First-principles data

HfZr$_2$S$_2$Te$_4$ [Cm] was studied in TM, where its DOS within ~0.4 eV of E$_F$ equals 0.255 states/eV per atom.

A Ru-on-Rh substitution in RhBO$_3$ [R$\bar{3}$c] (1-in-8 replacement) was studied in AM05 (remark: doubtful: it includes the strain energy of another functional's geometry), where its ΔE$_{sub}$ equals 0.17 eV.

A Pb-on-Al substitution in La$_5$Pd$_2$Al [Fmmm] (1-in-4 replacement) was studied in HSE12s, where its DOS within ~0.4 eV of E$_F$ equals 0.961 states/eV per atom.

Within DFT (PBEsol), La$_2$Os$_4$Ga$_3$CuC$_2$ [I4mm] is found to have a calculated E$_g$ of 0.00 eV.

Y2InN [Cmcm] was studied in r²SCAN+D3(BJ), where its average volume per atom equals 20.2 Å^3/atom.

The (010) surface of Au2GeBi2 [P-1] (18.0 Å film) was studied in DFT (PBEsol), where its nearest-neighbor distance averaged over all atoms equals 2.718 Å, its film thickness t from the outermost nuclear positions equals 16.47 Å and its smallest interatomic separation equals 2.511 Å.

Within r2SCAN meta-GGA, a Hg-on-Al substitution in CaF2-type platinum dialuminide (1-in-16 replacement) is found to have a DOS within ~0.4 eV of E$_F$ of 0.366 states/eV per atom.

I substituting for S (site 2 of 3) in MgCd4S5 [I-4m2] (1 in 15) was studied in r2SCAN meta-GGA, where its a equals 4.182 Å, its c-axis lattice parameter equals 29.49 Å, its doped-site bond distance d$_{avg}$, averaged over the 4 nearest neighbours equals 3.001 Å and its atomic volume change ΔΩ/Ω$_0$ equals 3.914 %.

Within DFT-LDA, ZrNi5Al4 [P4/mmm] is found to have a DOS within ~0.2 eV of E$_F$ of 0.581 states/eV per atom.

WSi$_3$O$_8$ [Immm] was studied in r2SCAN meta-GGA, where its density ρ equals 6.282 g cm⁻³, its nearest-neighbor distance averaged over all atoms equals 1.799 Å, its a equals 5.714 Å, its unit-cell parameter b equals 5.948 Å, its c-axis lattice parameter equals 6.160 Å and its mean Si–neighbor distance (6 nearest neighbors) equals 1.814 Å.

Ti$_2$TaMo$_3$ [P4mm] was studied in HSE06 hybrid DFT, where its DOS within ~0.2 eV of E$_F$ equals 0.907 states/eV per atom.

Within HSE06 hybrid DFT, a neutral Ba vacancy (site 2 of 2) in Ba3YFe2O9 [P-3m1] (30-atom cell, from the pure elements) (remark: doubtful: it includes the strain energy of another functional's geometry) is found to have a formation energy of 9.16 eV.